Calculated properties

Compound & System & Functional & Remark & BE(Al 2p3/2) relative to E$_{vac}$ of the surface prior to adsorption (single-line experimental calibration) [eV] \\
\hline
a-Al$_{2}$O$_{3}$ (7.2 F/nm²) & surface Al atom (bonded to F and 4 O, and to C of the adsorbate; 1.7 Å below the adsorbate-free surface's top heavy atom) beside intact adsorbed Pt(MeCp)Me3, 0.90 nm⁻² coverage & PBEsol ΔSCF on r2SCAN+rVV10 geometries & its lab check passed, but had no case like this; one small patch, and a learned potential made the glass; the surface is metastable, as it has a lower form; its calibration, in a metal, may not carry over & 81.07 \\